SrSn2 (P-3m1), As substituting for Sn, 1 in 18
functional: r2SCAN
ΔE_sub: 0.23 eV

BiTe2Br4 (P-1), selenium-on-tellurium substitution (Se_{Te}) (site 2 of 2), substituted fraction x = 1/8
functional: r2SCAN+rVV10
ΔE_sub: 0.03 eV

cubic SrTiO3, palladium-on-titanium substitution (Pd_{Ti}), substituted fraction x = 1/8
functional: WC
remark: doubtful: it includes the strain energy of another functional's geometry
ΔE_sub: 8.98 eV

Zr2NbPt9 (P4/mmm), iron-on-platinum substitution (Fe_{Pt}) (site 2 of 4), substituted fraction x = 1/18
functional: r2SCAN
ΔE_sub: 1.56 eV

delafossite CuInO2 (R-3m), P substituting for O, 1 in 14
functional: r2SCAN+rVV10
ΔE_sub: 4.95 eV

SrLaNiO4 (Cmcm), Y substituting for La, 1 in 4
functional: r2SCAN
remark: doubtful
ΔE_sub: -0.47 eV

Ga3Al3P5As (P2), germanium-on-aluminum substitution (Ge_{Al}) (next to 1 As and 3 P), substituted fraction x = 1/6
functional: HSE06
remark: doubtful: it includes the strain energy of another functional's geometry
ΔE_sub: 2.36 eV

CaAgZnSi2 (I-4m2), Cd substituting for Ag, 1 in 5
functional: HSE06
ΔE_sub: 0.37 eV

ScRhNiSi3 (C2/m), tin-on-silicon substitution (Sn_{Si}) (3-fold site), substituted fraction x = 1/24
functional: vdW-DF-cx
remark: doubtful: it includes the strain energy of another functional's geometry
ΔE_sub: 0.93 eV

ZrTi2Sn2S10 (P3m1), bromine-on-sulfur substitution (Br_{S}) (site 6 of 10), substituted fraction x = 1/30
functional: MACE-MPA-0+D3(BJ) (machine-learned potential)
ΔE_sub: 0.04 eV

IrO2 (Pa-3), chlorine-on-oxygen substitution (Cl_{O}), substituted fraction x = 1/16
functional: SevenNet-l3i5 (machine-learned potential)
ΔE_sub: 2.54 eV

Ti4TaAl2C3 (R3m), Cl substituting for C (site 3 of 3), 1 in 12
functional: r2SCAN+D3(BJ)-ATM+SOC
remark: doubtful: it includes the strain energy of another functional's geometry
ΔE_sub: 1.40 eV